## CdTe (F-43m) with In on 6.25% of the Cd sites (9.0×10²⁰ cm⁻³), periodic array of neutral dopants, at the undoped r2SCAN+rVV10 lattice, site symmetry -43m
DFT-r2SCAN results
remark: not checked against measurements
mean nearest-neighbor distance of In: 2.937 Å
displacement of In from the lattice site: 0.00 Å
magnetic moment per dopant: 0.93 μB
mean nearest-neighbor distance of the replaced atom in the undoped host: 2.822 Å